First-principles data

| Compound | Space group | System | Theory | Remark | Result |
|---|---|---|---|---|---|
| wurtzite AlN | P63mc | germanium atom occupying an aluminum lattice site, spin-polarized, total moment 0 μB at charge state +1 and 1 μB at charge state 0 | HISS | one charge is never the lowest (negative U); from an extrapolated curve; such values missed their lab check | relaxation energy (charge 0, from the geometry of charge +1) 1.50 eV; Huang Rhys factor (charge 0, from the geometry of charge +1) 31 |
| gas-phase reaction Hf(CH3)2Cp2 + Si(OH)(NH2)3 → Hf(OSi(NH2)3)(CH3)Cp2 + CH4 | - | second reactant: a molecular model of a silanol on nitride; surface modeled: silicon nitride | transition-state theory with Eckart tunneling on PW6B95-D3(BJ)//ωB97X-D3(BJ) | not checked against measurements | log10 of the rate constant in cm³ molecule⁻¹ s⁻¹ (100 °C, high-pressure limit) -18.2; log10 of the rate constant in cm³ molecule⁻¹ s⁻¹ (200 °C, high-pressure limit) -18.1; log10 of the rate constant in cm³ molecule⁻¹ s⁻¹ (300 °C, high-pressure limit) -18.0; log10 of the rate constant in cm³ molecule⁻¹ s⁻¹ (400 °C, high-pressure limit) -18.0 |
| H loss from C6H6* to give H* and cyclic CCHCHCHCHCH* on Mo(321) | - | - | RPBE//rev-vdW-DF2 | - | activation barrier from the adsorbed reactant 1.07 eV; energy of the transition state relative to the gas-phase reactant 0.11 eV |
| the product complex of the gas-phase protolysis Ru(EtCp)(dmpd) + HI → Ru(EtCp)I + Hdmpd | - | singlet; Hdmpd: 2,4-dimethyl-1,3-pentadiene, dmpd: 2,4-dimethylpentadienyl | ωB97X-D3(BJ) | - | Ru-C distance (bond that the reaction breaks) 2.13 Å; Ru-C Mayer bond order (bond that the reaction breaks) 2.37; H-I distance (bond that the reaction breaks) 3.28 Å; H-I Mayer bond order (bond that the reaction breaks) 0.00; Ru-I distance (bond that the reaction forms) 2.67 Å; Ru-I Mayer bond order (bond that the reaction forms) 0.82 |
| P-doped amorphous SiO2 (PSG) with eight Si atoms for every P atom (simulation cell Si32P4O74) | - | reaction P-O + HF → P-F + H-O of one molecule with one P-O bond, in the pre-reaction complex at a representative 1.57 Å P–O bond, attacked P coordinated by 4 O, leaving O by 1 P and 1 Si at 132° to the bond | r2SCAN+rVV10 | the glass is a bond-switching model | Bader charge of the attacked P 3.78 e; Bader charge of the leaving O -1.59 e; Bader charge of the molecule's F -0.82 e; Bader charge of the transferred H 0.75 e |
| silver in place of an niobium atom in amorphous NbN | - | mean across local environments, one per site | r2SCAN | a learned potential made the glass | Bader charge of Ag 0.15 e; Bader volume of Ag 16.0 Å³; magnetic moment of Ag 0.0 μB; distance from Ag to its nearest atom 2.23 Å |
| the reaction AlCpCl* → AlCl* + (Cp)* on Al-terminated Al3Ti(110) | - | - | RPBE//rev-vdW-DF2 | - | activation barrier from the adsorbed reactant 0.60 eV |
| zinc blende GeSi | - | copper atom occupying a germanium lattice site | HSE06 | a further charge may be stable; this method missed its lab check | highest stable charge 0.00 e; lowest stable charge -2 e |
| α-quartz SiO2(0001) with a geminal silanol density of 9.7 nm⁻² | - | etch step (*O)2SiF2 + CHF3(g) → (*O)SiF3 + *OCHF2 (CHF3 breaking the Si-O back bond), lateral cell size: 1.44 nm² | HSE06-D3(BJ)//r2SCAN+rVV10 with a ωB97M-V cluster correction | r2SCAN+rVV10 missed its lab check on barriers | activation barrier (from the adsorbed state) 3.12 eV; transition-state energy (relative to the separated reactants) 2.82 eV; reverse barrier 1.23 eV |
| wurtzite GaN | P63mc | indium atom occupying a gallium lattice site, defect charge of 0 | r2SCAN | - | Bader charge of N (mean over 4 atoms 2.1 Å from the defect's centre) -1.60 e; Bader charge of N (one atom 3.2 Å from the defect's centre) -1.62 e; Bader charge of Ga (mean over 10 atoms 3.2 Å from the defect's centre) 1.62 e; Bader charge of N (mean over 3 atoms 3.7 Å from the defect's centre) -1.61 e; Bader charge of Ga (one atom 5.2 Å from the defect's centre) 1.61 e |
| NH2/NH-terminated β-Si3N4(0001) with 6.0 NH2 nm⁻² and 6.0 NH nm⁻² | - | Si atom (bonded to 2 F, and to N of the surface) of intact adsorbed SiF2, surface coverage 0.67 nm⁻² | HSE06 ΔSCF on r2SCAN+rVV10 geometries | its lab check passed, but had no case like this; at best metastable, as a reacted form is lower | core-level Si 2p3/2 binding energy (from the vacuum level of the adsorbate-free surface, calibrated to one measured line) 105.47 eV; core-level Si 2p3/2 binding-energy shift (relative to the substrate's own line) 0.80 eV |
| InGaZnO4 (amorphous, quench rate = 270 K/ps) | - | Zn atom (bonded to 4 O; to 5 O without the defect; 3.71 Å from the defect) at an O vacancy (charge 0; the missing O was bonded to 1 In, 1 Ga and 1 Zn; nearest metals Zn at 1.3 Å, Ga at 2.0 Å, In at 2.4 Å, Ga at 3.2 Å and Ga at 3.5 Å) | r2SCAN | not checked against measurements; a learned potential made the glass; with the core hole its sign may differ | initial-state Zn 1s binding-energy shift (relative to its element's mean in the defect-free film) 0.20 eV; initial-state Zn 1s binding-energy shift (relative to the same atom without the defect) 0.44 eV |